| Formula | Symmetry | System | Functional | Remark | Result |
|---|---|---|---|---|---|
| PrAsO4 | I41/a | - | OFR2 | - | largest spin moment on one atom 1.777 μB |
| Mg4Pt5Al | P4/mmm | (101) surface, 8.6 Å film | DFT-r2SCAN | - | theoretical band gap 0.0 eV |
| NaLiNb2Se4 | P-3m1 | neutral Nb interstitial, 32-atom cell, from the pure elements | MS-PBEl | doubtful: it includes the strain energy of another functional's geometry | formation energy 4.3 eV |
| magnesium copper antimonide MgCuSb | Cmc2₁, No. 36 | neutral Mg-on-Cu antisite defect, 24-atom cell | DFT-HSE06 | - | density of states within about 0.4 eV of the Fermi level 0.149 states/eV per atom |
| Hf-Mn-Ru compound Hf₃MnRu₂ | P4/mmm, No. 123 | - | PBEsol+DMFT | - | largest lasting moment of a d shell in the paramagnet 0.516 μB; largest instantaneous moment of a d shell 1.880 μB; mass enhancement of the quasiparticles 1.403 |
| Co-Pt-Ni-Al compound CoPtNi₂Al₂ | P4mm, No. 99 | (110) slab, 6.0 Å film | DFT-PBEsol | - | surface energy 2.0 J/m2 |
| Sc-Ir-Co compound Sc₃Ir₂Co | P3̄m1, No. 164 | (101̄0) slab, 11.6 Å film | HISS | - | density of states within about 0.2 eV of the Fermi level 0.277 states/eV per atom; spin polarisation near the Fermi level 30.09 %; largest spin moment on one atom 1.753 μB |
| Ba-Pd-Ag-In compound Ba₂Pd₃AgIn₄ | C222, No. 21 | In-site Cd (site 2 of 3), 1 in 12 | DFT-PBEsol | - | substitution energy 0.4 eV |